Calculated properties

InGaZnO4 in the amorphous phase, O atom (neighbours Ga at 1.84 Å (which has 4 O), In at 2.17 Å (6 O), In at 2.21 Å (4 O); 2.61 Å from the defect) at an O vacancy (charge +1; the missing O was bonded to 3 In and 1 Ga; nearest metals In at 2.0 Å, In at 2.1 Å, In at 2.4 Å, Ga at 2.4 Å and Ga at 2.9 Å) by LAK on r2SCAN geometries (remark: a learned potential made the glass; this form is never the stable one in HSE06) → spin-up minus spin-down s-electron count in the atomic PAW sphere 0.006 electrons, p-orbital spin population in the atom's PAW sphere 0.052 electrons